Computed values

Crystal; Symmetry; System; Method; Density of states N(E) averaged over approximately E_F ± 0.4 eV [states/eV per atom]
ordered Hf0.5Ti1.5CN; #166; S atom occupying a N lattice site, 1 of 8 replaced; DFT-r2SCAN; 0.314
TiWMoAl9; #42; -; r2SCAN+SOC; 0.328
HfTiMoSi6; #3; W atom occupying a Hf lattice site, 1 of 4 replaced; rev-vdW-DF2; 0.296
ordered LaP0.2Sb0.8; #139; neutral Sb vacancy (site 2 of 2), 30 atoms per supercell; MVS; 0.261